First-principles data

When RbSb2Se4 (P-1) is calculated with r2SCAN+rVV10, the conduction-band effective mass at 18° from the a axis is 0.25 m_0, the electron effective mass at 8° from the normal to the ac plane is 1.9 m_0 and the electron effective mass along a direction 12° from [001] is 2.5 m_0.